CaIrZnGe in R3m by r2SCAN → g(EF) 0.36 per eV per atom
orthorhombic Y₂Pd₅Zn₅ in Pmmm, no. 47 by r2SCAN → g(EF) 0.44 per eV per atom
cubic ZrFeZn₄ in F4̄3m, no. 216 by r2SCAN → average Bader charge of Zr 1.40 e, average Bader charge of Fe -0.07 e, average Bader charge of Zn -0.33 e
tetragonal SrNiZn₂Ga in P4/mmm, no. 123 by r2SCAN → unscreened Drude plasma energy 4.16 eV, minimum unscreened ħω_p over polarizations 3.81 eV, lowest plasmon excitation energy 12.45 eV, solar absorptivity of the opaque material 49 %, visible light transmission (VLT) through a 10 nm film 19 %, spectral width of the hyperbolic regime 0.00 eV
tetragonal Y₂Cu₂Sn in P4/mbm, no. 127 by r2SCAN → colour parameter L* 76, CIE 1976 a* coordinate 1, CIELAB b* (+ yellow, − blue) 2, CIE 1976 a,b chroma 2
hexagonal La₂SiTe in P6₃/mmc, no. 194 by r2SCAN+rVV10 → ratio of absorption cross-section to particle volume for a small sphere suspended in water at wavelengths of 400 to 700 nm 12 μm²/μm³, ratio of absorption cross-section to particle volume for a small sphere suspended in water at wavelengths of 700 to 1350 nm 6.1 μm²/μm³
monoclinic Na₃Sc₂PuTe₆ in C2/m, no. 12 by r2SCAN+rVV10 → centre of gravity of the occupied Te 5s states with respect to the top of the valence band -10.62 eV, number of electrons in occupied 5p states per Te atom 4.8, centre of gravity of the occupied Te 5p states with respect to the top of the valence band -2.21 eV
monoclinic K₃Tb₂ErO₆ in C2/m, no. 12 by r2SCAN → average Bader charge of K 0.81 e, average Bader charge of Tb 2.11 e, average Bader charge of Er 2.12 e, average Bader charge of O -1.46 e
tetragonal Ta₄BAs in P4/mcc, no. 124 by r2SCAN → unscreened Drude plasma energy 3.71 eV, minimum unscreened ħω_p over polarizations 3.44 eV, lowest plasmon excitation energy 21.99 eV, solar absorptivity of the opaque material 42 %, visible light transmission (VLT) through a 10 nm film 19 %, spectral width of the hyperbolic regime 0.00 eV
hexagonal Sc₄GaSnC₂ in P6̄m2, no. 187 by r2SCAN → real part ε1 of the complex permittivity for 633 nm light -0.70, dielectric loss factor ε″ at 633 nm wavelength 16
tetragonal Cr₂AsO₆ in P4₂/mnm, no. 136 by r2SCAN → average spin moment per Cr atom including induced moments 2.5 μ_B
monoclinic C₁₂H₁₀Br₂FeN₂O₆ in P2₁/c, no. 14 by r2SCAN+rVV10 → μ_0M_s 0.13 T